Computed values

Sr2AcYO4I2 (space group Amm2) by GGA-PBEsol (remark: doubtful: the cell and its end members may not have kept one structure) -> SrAcO2I–SrYO2I mixing energy (I4mm endmembers as reference) -2.691 meV/atom